First-principles data

crystal; space group; system; theory; remark; formation energy [eV per atom]
Sn₄S₅Se₃; Cm, no. 8; ordered, space group Cm, 46% unlike pairs; PET-OMAD-S (machine-learned potential); doubtful: it includes the strain energy of another functional's geometry; -0.40
AgBiV₄O₁₂; P1̄, no. 2; -; DFT-r2SCAN; doubtful: it includes the strain energy of another functional's geometry; -2.14
HfZrW₄; F4̄3m, no. 216; -; PET-OMat-S (machine-learned potential); -; -0.14
EuAl₂Si₂; P3̄m1, no. 164; -; DFT-PBEsol; -; -0.39
YLuSc₈Ga₂N₁₂; C2/m, no. 12; -; DFT-PBEsol; -; -1.64
NbMoTe4; P-6m2; -; PET-OMat-S (machine-learned potential); doubtful: it includes the strain energy of another functional's geometry; -0.35
BaReO₃; P6₃/mmc, no. 194; -; DFT-PBEsol; -; -2.01
Al₃As₂Sb; Cm, no. 8; -; SevenNet-0 (machine-learned potential); -; -0.38
Ga2AlP2N; P3m1; -; DFT-PBE; -; -0.39
SnGe₇Te₈; Cm, no. 8; -; optB88-vdW; -; -0.13
Y₃Sc₂GaN₆; P2/m, no. 10; -; DFT-r2SCAN; -; -1.64
WSSe; -; 2D form; DFT-PBE; -; -0.54
Hf₂ZrTiSe₈; I4̄, no. 82; -; DFT-r2SCAN; doubtful: it includes the strain energy of another functional's geometry; -1.18
Eu5Ir3Pb2; I213; -; PBE+U; -; -0.31
LaAgOSe; P3m1, no. 156; -; DFT-PBEsol; doubtful: it includes the strain energy of another functional's geometry; -1.64
Ga₂InAlAs₄; P3m1, no. 156; -; MACE-MPA-0 (machine-learned potential); -; -0.34